Simulation summary

An N atom (bonded to 1 Al at 2.06 Å and 4 Ti at 2.08 to 2.16 Å; bonded to the added Al; in the electrode's outer plane) at Al on Ti's site (0.3 Å outside the electrode's outer plane) in a stack of amorphous HfO2 between TiN(001) electrodes was studied in LAK ΔSCF on r2SCAN geometries (remark: atoms' shifts narrowly missed their lab check; one small model of the interface; the stack has a lower, rebuilt form), where its N 1s BE (vs. E_F, calibrated to one measured line) equals 396.41 eV and its E_B(N 1s) − mean E_B(N 1s, defect-free electrode interior) equals -0.65 eV.

Within optB88-vdW//r2SCAN+rVV10, the reaction AlMe2(OiPr) → AlMe(OiPr)* + Me* (AlMe2(OiPr) = isopropoxodimethylaluminium) at a full inhibitor layer of acetylacetone (enol) (bound by Hacac → C5H7O2* + ½ H2; 2.7 per nm²), less one molecule per cell, on Cu (111), bare (1.48 nm² supercell) (remark: not checked against measurements; the inhibitors move aside, over an unknown barrier) is found to have an E(adsorbed products) − E(separated reactants) of -1.00 eV.

Within harmonic transition-state theory on r2SCAN+rVV10//rev-vdW-DF2, the reaction Al(C2H5)Cl2* → AlCl2* + C2H5* on Al-terminated RuAl(100) (remark: the same calculation in rev-vdW-DF2 missed its lab check on barriers) is found to have a log10 k_fwd (s⁻¹) at 200 °C of -1.1, a log10 k_fwd (s⁻¹) at 300 °C of 1.3, a log10 k_fwd (s⁻¹) at 400 °C of 2.9, a log10(k_rev/s⁻¹) at 300 °C, per site at unit coverages of 7.6 and a log10 of the reactive sticking coefficient at 300 °C of 0.0.

Within DD-RSH-CAM, a silicon-on-lithium substitution in ferroelectric lithium tantalate (remark: a further charge may be stable) is found to have a most positive stable charge of 3 e and a minimum stable charge q_min of 0.00 e.

Within PBEsol on r2SCAN geometries, an Cd-atom interstitial in amorphous SiCN:H film material with hydrogen concentration of 39 at.% (midgap Fermi level) (remark: not checked against measurements; the glass is a bond-switching model; no lower charge was tried) is found to have a thermodynamically stable charge state of 0.00 e.

Within r2SCAN+rVV10, the band of the wag of BH2 bonded to two Si (one mode per cell) at the reacting site after the step B2H6(g) → BH3* + BH3(g) (at the two atoms of one dimer (bare Si and bare Si)) on otherwise H-covered Si(001)-2×1 (2.4 nm² cell) (remark: the product may have lower forms) is found to have a wave number (harmonic) of 763 cm^-1.

Within r2SCAN+rVV10, monoclinic (P21/c) ZrO2 with Ba on 3.12% of the cation sites and compensating vacancies on 1.56% of the O sites (clamped to the polar phase's (001) plane at -3% biaxial strain, in its own lowest orientation, one quasi-random Zr31BaO63 cell) is found to have an effective coordination number of Ba of 6.0, a mean bond distance of Ba to its bonded neighbours of 2.547 angstrom, an effective coordination number of Zr of 6.5, a mean bond distance of Zr to its bonded neighbours of 2.114 angstrom, an effective coordination number of O of 3.3 and a mean bond distance of O to its bonded neighbours of 2.113 angstrom.

Within HSE06 ΔSCF on r2SCAN+rVV10 geometries, a C atom (in C4H10Ga; bonded to 2 H, C and Ga; one of 2 alike) of the adsorbed product of the step O-H* + GaEt3 → O-GaEt2* + C2H6 on hydroxylated wurtzite ZnO(0001), with 5.6 bridging OH per nm² (coverage 0.92 per nm²) (remark: not checked against measurements; the slab has an unscreened polarization field; the product may have lower forms) is found to have a core-level C 1s binding-energy shift (relative to C bonded to 2 H, C and Ga in gaseous GaEt3) of -2.41 eV.

the gas-phase reaction HfCp2Me2 + HF → HfCpMe2F + CpH was studied in transition-state theory on ωB97M-V//PBE0-D3(BJ) (remark: not checked against measurements; the barrier from the reactants' complex may be much higher), where its log10(k′/s⁻¹), with k′ the pseudo-first-order rate constant at 100 Pa co-reactant and 200 °C equals -3.9, its log10(k′/s⁻¹), with k′ the pseudo-first-order rate constant at 100 Pa co-reactant and 300 °C equals -2.7 and its log10(k′/s⁻¹), with k′ the pseudo-first-order rate constant at 100 Pa co-reactant and 400 °C equals -1.8.

Within r2SCAN+rVV10//rev-vdW-DF2, SiHCl3(ads) → SiCl3(ads) + H(ads) on TiSi(210) (Si termination, b < c < a setting) (remark: the same calculation in rev-vdW-DF2 missed its lab check) is found to have an intrinsic activation energy of the surface step, from the adsorbed reactant of 0.03 eV and a TS energy vs. gas-phase reactant of -1.36 eV.

CCH2CHC adsorbed on the Ir(111) surface was studied in optB88-vdW//rev-vdW-DF2 (remark: the same calculation in rev-vdW-DF2 missed its lab check), where its formation energy referenced to gas-phase CH4 and H2 equals 3.59 eV.

V_O + N near the interface of a-Al2O3 on a-InGaZnO4 (0.6 Å deep in a-Al2O3, measured from interface 1) was studied in r2SCAN (remark: one site in one model; a metastable level in HSE06; the glass itself may hold the carrier; includes a wider rearrangement of the stack; its depth differs with its charge; the same calculation in HSE06 missed its lab check), where its trap energy E_T − E_V for the +2/+1 transition, with respect to the a-InGaZnO4 valence band equals 1.01 eV and its trap energy E_T − E_V for the +1/0 transition, with respect to the a-InGaZnO4 valence band equals 0.68 eV.

Within PBEsol, a (001) superlattice of rutile TiO2 and HfO2 (7 and 1 cation planes in turn, stress-free, space group Pmna, the ideal rutile cell's axes a ≤ b, single domain at 0 K and fixed strain) (remark: the same calculation in r2SCAN+rVV10 missed its lab check; undoped rutile TiO2 comes out much too soft) is found to have an isotropic average of the static dielectric tensor of 222, an ε_⊥(ω = 0) normal to the layers of 338, a static relative permittivity along the a axis of 164, a total (electronic + ionic) dielectric constant along b of 164 and a zero-frequency relative permittivity for E ∥ c of 338.

A Ga atom (bonded to 4 O; to 5 O without the defect; 3.82 Å from the defect) at interstitial H (charge +1; as a hydroxyl; nearest metals Ga at 2.3 Å, Ga at 2.4 Å, Ga at 2.5 Å, Ga at 2.8 Å and Ga at 3.4 Å) in amorphous In-Ga-O with In:Ga = 1:5 was studied in r2SCAN (remark: not checked against measurements; a learned potential made the glass; includes a lasting rearrangement of the glass; without the cell's charged background, about 0.2 eV higher per unit of positive charge; with the core hole its sign may differ), where its initial-state Ga 1s core-level binding energy shift relative to the Ga average in the defect-free film equals -0.32 eV and its initial-state Ga 1s core-level shift (CLS) from the same atom's binding energy in the pristine structure equals 0.05 eV.

Within transition-state theory on ωB97M-V//PBE0-D3(BJ), the gas-phase reaction Si(nBu)F3 → SiHF3 + C4H8 (C4H8: 1-butene) (remark: not checked against measurements) is found to have a common logarithm of the unimolecular rate coefficient in the high-pressure limit (s⁻¹), 200 °C of -23.0, a common logarithm of the unimolecular rate coefficient in the high-pressure limit (s⁻¹), 300 °C of -16.7 and a common logarithm of the unimolecular rate coefficient in the high-pressure limit (s⁻¹), 400 °C of -12.2.

Within ωB97M-V//ωB97X-D3(BJ), gaseous HfCl3(OAc) (name: (acetato)trichlorohafnium) is found to have an E(cation//cation) − E(cation//neutral) of -0.98 eV and an energy change of the anion on relaxation from the neutral geometry of -0.54 eV.

The reaction P=O + H2O → P(OH)-OH of one molecule with one P=O bond in borophosphosilicate glass with three B and two P to 14 Si (modelled as Si28B6P4O75) (at one 1.45 Å bond picked as typical, with the attacked P bonded to O at 1.45, O at 1.57, O at 1.57 and O at 1.58 Å, and the double bond's O to P at 1.45 Å, the 1st of 2 such) was studied in r2SCAN on r2SCAN+rVV10 geometries (remark: barely checked against measurements; the glass is a bond-switching model; other bonds change too; probably about 0.2 eV too low, to judge by coupled cluster on molecules; includes the molecule's move from another atom, where it may react more easily), where its barrier to reaction from the molecule's energetically most favourable state beside the bond equals 1.51 eV.

an isolated pair of neutral Cu and Pb atoms (lowest electronic state found, relative to the separate atoms) was studied in scalar-relativistic LDA (remark: not checked against measurements), where its interaction potential at an internuclear distance of 0.8 Å equals 504.5 eV and its interaction potential at an internuclear distance of 0.9 Å equals 311.1 eV.

An O vacancy (charge +1; the missing O was bonded to 1 In, 1 Ga and 1 Zn; nearest metals Ga at 1.7 Å, In at 2.3 Å, Zn at 2.4 Å, In at 2.9 Å and Zn at 3.2 Å) in amorphous In-Ga-Zn oxide (In:Ga:Zn = 4:2:3) was studied in LAK on r2SCAN geometries (remark: not checked against measurements; a learned potential made the glass; it may ionize in a larger cell; this form is never the stable one in HSE06), where its second-moment width √M_2 of the full In, Ga and H ESR hyperfine envelope equals 74.4 mT, its standard deviation σ of the entire In, Ga and H hyperfine pattern in ESR after removing the nucleus with the largest contribution equals 23.2 mT and its PR_spin (fraction of cell, ≈170 atoms) equals 0.045.

Within r2SCAN+rVV10, the reaction Ru(dmbd)(CO)3 → Ru(dmbd)(CO)2* + CO* (dissociative adsorption; dmbd = 2,3-dimethylbutadiene) on Pt(111), with a quarter layer of O in fcc hollows (2×2) (1.07 nm² surface cell) is found to have a d(Ru–C) at the TS (bond cleaved) of 2.68 angstrom and a lower bound on the imaginary vibrational wavenumber of the transition state of 43 cm^-1.

Within PBEsol, HfGeTe (P4/nmm) (r2SCAN structure) is found to have a G/A (ballistic) across (001) of 0.0669 ×10¹⁵ S/m², a G/A (ballistic) across (100) of 0.315 ×10¹⁵ S/m², a G/A (ballistic) across (110) of 0.294 ×10¹⁵ S/m², a G/A (ballistic) across (101) of 0.298 ×10¹⁵ S/m² and a G/A (ballistic) across (111) of 0.285 ×10¹⁵ S/m².

Within HSE06 on r2SCAN geometries, the recoil ejection of Cl from the surface of Si0.5Ge0.5(100)-(2×1), with one H on each dimer atom, then modified (added HCl: 0.8 per nm²) (kick along the outward normal to the Cl atom, which has 1 Cl-Si bond to the surface and is outermost, 1.22 nm² cell at 0 K) (remark: not checked against measurements) is found to have an energy to remove a neutral Cl atom to infinity without relaxation of 4.17 eV.

Within r2SCAN+rVV10, tetragonal HfO2 in P42/nmc with Gd at 12.5% and Ge at 6.25% of the cation sites and O vacancies at 3.12% of the O sites for charge neutrality (no applied stress, one SQS realization with cell contents Hf26Gd4Ge2O62) (remark: not checked against measurements; the tetragonal cell is distorted, and is tetragonal only on average) is found to have a mean high-frequency relative permittivity of 4.62.

Within r2SCAN, Nb-site La at the energy barrier top for 1/2[1-11] shear on (110) in niobium (Im-3m) (remark: not checked against measurements) is found to have a ΔE_seg (site adjacent to the fault plane, nearest position, negative = segregation favored) of -0.466 eV and a change in fault energy per 1% of sites, estimated for a dilute random solid solution of -7.9 mJ/m².

Within ωB97X-D3(BJ), the gas-phase oxidative addition NbCp(CO)3 + SiH4 → NbH(SiH3)Cp(CO)3 is found to have a net atomic charge of Nb in the product from Hirshfeld population analysis of 0.30 e.

Within ωB97M-V//ωB97X-D3(BJ), the process NbO(NH2)3(g) + e⁻ → Nb(NH2)3(g) + O⁺(g) + 2e⁻ (remark: not checked against measurements; a structure keeps a stray imaginary mode) is found to have a thermochemical onset at 0 K of 21.61 eV.

a freestanding (100)-oriented monoclinic HfO2 (P21/c) thin film with a thickness of 6 cation layers (1 HCl adsorbed on each surface per 27 Å² cell) was studied in LDA on r2SCAN+rVV10 geometries (remark: not checked against measurements), where its specific surface energy (mean of both faces, relative to the crystal and free HCl at 0 K) equals 0.69 J/m2, its excess energy over the bulk monoclinic (P21/c) polymorph and free HCl molecules at 0 K equals 194.3 meV per cation and its E_ads per HCl on the clean slab (negative if exothermic) equals -2.290 eV.

Within LDA on r2SCAN+rVV10 geometries, a free-standing (001) slab of polar orthorhombic (Pca21) Hf0.5Zr0.5O2 with 6 cation layers (polar axis c, Hf and Zr in alternate planes, in-plane lattice relaxed, with areas as cut, with 1 × (OH⁻ added on the positive face and H⁺ added on the negative face) per 26 Å² cell) (remark: not checked against measurements; sensitive to the arrangement of H) is found to have a vacuum level difference between the polar faces (positive minus negative) of 0.21 eV.

the reaction Al(N(CH3)2)2(EtCp)* → Al(N(CH3)2)(EtCp)* + N(CH3)2* on Al/Co-terminated CoAl(110) was studied in harmonic transition-state theory on RPBE//rev-vdW-DF2, where its log10 k_fwd (s⁻¹) at 200 °C equals -0.4, its log10 k_fwd (s⁻¹) at 300 °C equals 1.8, its log10 k_fwd (s⁻¹) at 400 °C equals 3.4, its log10(k_rev/s⁻¹) at 300 °C, per site at unit coverages equals -0.9 and its log10 of the reactive sticking coefficient at 300 °C equals -14.2.

Within r2SCAN+rVV10, MoCl5 adsorbed on a full inhibitor layer of pyridine (bound by pyridine → C5H4N* + ½ H2; 4.5 per nm²) on bare TiN(100) (1.78 nm² cell) (remark: not checked against measurements; its electronic state is in doubt; the adsorbed precursor is ionized, so this holds only at about one per cell) is found to have an adsorption energy of the intact molecule, negative when bound of -2.52 eV.

Within ωB97X-D3(BJ), gaseous Zr(NH2)2(NMe2)2⁻ (doublet, anion of: diamidobis(dimethylamido)zirconium) (remark: more diffuse functions might bind the anion more; the ion is at best metastable) is found to have an energy of zero-point vibrations of 5.651 eV.

tetragonal (P42/nmc) Hf0.5Zr0.5O2 with Yb on 6.25% of the cation sites and compensating vacancies on 1.56% of the O sites (stress-free, one quasi-random Hf15Zr15Yb2O63 cell) was studied in LDA (remark: the same calculation in r2SCAN+rVV10 missed its lab check), where its energy relative to the polar orthorhombic Pca2_1 phase equals 4.6 meV per formula unit.